Calculated properties

According to PBE0-D3(BJ)//ωB97X-D3(BJ), the gas-phase DEA reaction CHFBrI + e⁻ → CFBrI + H⁻ (remark: not checked against measurements) has a 0 K thermochemical threshold energy of 3.29 eV.
At the r2SCAN on r2SCAN+rVV10 geometries level, the reaction Si-O + NH3 → Si-NH2 + H-O of one molecule with one Si-O bond in amorphous phase of SiO2 (single typical site: bond length 1.63 Å, Si under attack with 4 O neighbors, departing O with 2 Si neighbors and a bond angle of 126°) (remark: barely checked against measurements; a learned potential made the glass; other bonds change too; probably about 0.2 eV too low, to judge by coupled cluster on molecules; includes the molecule's move from another atom, where it may react more easily) shows a barrier height from the molecule's lowest-energy configuration adjacent to the bond of 2.03 eV.
According to r2SCAN+rVV10//rev-vdW-DF2, solid Ga2(NiPr2)2H4 (molecular crystal, space group C2/c, 2 formula units per primitive cell, hypothetical packing copied from the Al analogue) (remark: the same calculation in rev-vdW-DF2 missed its lab check on differences between like compounds; melting and decomposition are ignored; a very soft mode may overstate the entropy and pressure) has a base-10 logarithm of the vapor pressure in Pa at 25 °C of -4.0, a base-10 logarithm of the vapor pressure in Pa at 100 °C of 0.0, a base-10 logarithm of the vapor pressure in Pa at 150 °C of 1.9, a base-10 logarithm of the vapor pressure in Pa at 200 °C of 3.4 and an equilibrium sublimation temperature at p = 1 Torr of 429 K.
According to LAK on r2SCAN geometries, an O atom (bonded to 2 Ga and 1 Zn; 2.64 Å from the defect) at an O vacancy holding one H (charge -1; as H on metal; the missing O was bonded to 2 In and 1 Ga; nearest metals Ga at 1.5 Å, In at 1.8 Å, In at 2.3 Å, Zn at 3.1 Å and Zn at 3.2 Å) in a-InGaZnO4 (cooling rate 3 K/ps) (remark: such values missed their lab check; a learned potential made the glass; it may ionize in a larger cell; metals trap two of the electrons, and in HSE06 such forms are almost never as stable as charge +1) has a C_Q (e²qQ/h) of ¹⁷O of 5.04 MHz.
According to r2SCAN ΔSCF, a vacancy of W in 2H-WS2 in P63/mmc (2H polytype, at the measured lattice, charge 0, atom: S with 2 W at 2.34 to 2.39 Å, 2.4 Å from the defect) (remark: such values missed their lab check, which had only other elements; less sure, as charge may have moved towards the hole) has a S 2p binding energy shift with respect to the pristine bulk of -1.14 eV and a ΔE_B(S 2p) due to final-state effects (vs. the pristine host) of -0.39 eV.
At the r2SCAN-D4//ωB97X-D3(BJ) level, the gas-phase dissociative electron attachment e⁻ + SnMe(CF3) → Sn(CF3)⁻ + CH3 (remark: not checked against measurements) shows a 0 K thermochemical threshold energy of 0.42 eV.
At the rev-vdW-DF2 level, the sublimation Zr2(C6H15NSi)2(NMe2)4(s) → Zr2(C6H15NSi)2(NMe2)4(g) (C6H15NSi has SMILES CC(C)(C)[Si](C)(C)[N-2]) (molecular crystal in the P21/c structure, primitive cell of 2 formula units) (remark: this method missed its lab check on differences between like compounds) shows a ΔE_ZPE (gas minus crystal) of -3.7 kJ mol⁻¹.
At the PBEsol level, cubic Li2AuIn in F-43m, No. 216 (structure optimized with r2SCAN) shows a ρ₀λ product (constant mean free path approximation) of 9.85 ×10⁻¹⁶ Ω m².
At the RPBE//r2SCAN+rVV10 level, the reaction Ga(SCH3)2* + F* → Ga vacancy + GaF(SCH3)2(g) at a top Ga atom (originally bonded to 3 F and 2 O) on fluorinated β-Ga2O3(010) with 11.6 F/nm² (1.37 nm^2 surface supercell) (remark: not checked against measurements; a state may be metastable; the surface is metastable, as it has a lower form) shows an energy change on desorption of the etch product of 2.21 eV.
According to LAK on r2SCAN geometries, an In atom (bonded to 5 O; 2.76 Å from the defect) at an O vacancy holding two H (charge +2; as one H on metal and a hydroxyl; the missing O was bonded to 4 In; nearest metals In at 2.0 Å, In at 2.3 Å, In at 2.4 Å, In at 3.0 Å and In at 3.7 Å) in In2O3 (amorphous) (remark: such values missed their lab check, which had only other elements; a learned potential made the glass) has a nuclear quadrupole interaction constant C_Q(¹¹⁵In) of -313 MHz.
According to ωB97M-V/SMD//B3LYP-D4 with 12 explicit outer waters, the solution equilibrium HNO2 ⇄ NO2⁻ + H⁺ (solvent: water) (ligand, in any protonation state: nitrite) (remark: the method's mean absolute error on like measurements is 1.1 log units) has a pKa (25 °C) of 1.8 and a standard-state reaction Gibbs free energy (25 °C) of 10.3 kJ mol⁻¹.
At the r2SCAN+rVV10//rev-vdW-DF2 level, HCHO* dissociation to CH2* + O* at the (111) surface of rhodium (remark: not checked against measurements; the slab's lower magnetic state isn't used) shows a reaction energy E_rxn, non-interacting separate adsorbates of -0.43 eV.